First-principles data

crystal; system; functional; remark; Hf 4f7/2 core-level binding energy (CLBE, from the surface's pre-adsorption vacuum level, aligned to one measured peak) [eV]
hydroxylated monoclinic HfO₂(1̄11) surface (2.3 terminal OH/nm², 2.3 bridging OH/nm²); "surface Hf atom (bonded to 6 O, and to N of the adsorbate; 1.5 Å below the adsorbate-free surface's top heavy atom) beside the adsorbed product of the step O-H* + SiH2(NEt2)2 → O-SiH2(NEt2)* + HNEt2, surface coverage 0.76 nm⁻²"; HSE06 ΔSCF on r2SCAN+rVV10 geometries; "its lab check passed, but had no case like this; its calibration, in a metal, may not carry over; the product may have lower forms; less sure for a transition metal in a compound"; 21.54